First-principles data

According to PET-MAD-S 1.6 (machine-learned potential), the (010) surface of InGa4P4As [Cm] (5.9 Å film) has a surface formation energy of 0.83 J/m2.
According to N12, a (100)-oriented surface of TaNbIn [I4mm] (6.9 Å thin film) has a near-Fermi-level density of states (DOS, window half-width ≈ 0.2 eV) of 1.148 states/eV per atom.